Formula  System  Method  Remark  Lower limit of log10 of the uptake rate on Ru(0001) over that on SiO2 (150 °C)  Lower limit of log10 of the uptake rate on Ru(0001) over that on SiO2 (250 °C)  Lower limit of log10 of the uptake rate on Ru(0001) over that on SiO2 (350 °C)  Upper limit of log10 of the uptake rate on Ru(0001) over that on SiO2 (150 °C)  Upper limit of log10 of the uptake rate on Ru(0001) over that on SiO2 (250 °C)  Upper limit of log10 of the uptake rate on Ru(0001) over that on SiO2 (350 °C)
bare Ru(0001) versus amorphous SiO2 with 4.1 OH per nm²  initial uptake of (1,3-cyclohexadiene)(p-cymene)ruthenium after the inhibitor aniline (100 Pa; a layer with a one-molecule gap in each cell wherever it stays), precursor at 10 Pa  transition-state theory on rev-vdW-DF2//r2SCAN+rVV10 (no better than guessing on published processes)  this method missed its lab check on sticking probabilities; first steps on ideal surfaces, not a film's selectivity; one patch of a glass that a learned potential made; the limits are for a further step that takes 1 s or no time; the slab has a lower form; this approach missed its lab check on selectivity; uptake on Ru(0001) may be too high; uptake on SiO2 may be too low  3.1  3.9  4.4  9.8  11.8  12.4